[r²SCAN] SiC (P63mc), N_Si at an a-type edge threading dislocation, 4H form, slip vector 1/3⟨11-20⟩ on (1-100), line sense along [0001], best core structure found by energy, defect repeat distance along the line 10.1 Å: distance from N to its nearest atom (in the bulk, charge +1) = 1.67 Å, Löwdin charge of N (in the bulk, charge +1) = 0.05 e